Calculated properties

Within DFT (PBEsol), Ag diffusion in bulk Cu (remark: the same calculation in r2SCAN missed its lab check) is found to have a relative energy of substitutional Ag, referenced to the most stable Ag state there of 0.00 eV and a substitutional silver–copper vacancy pair energy relative to the most stable silver state there of 1.11 eV.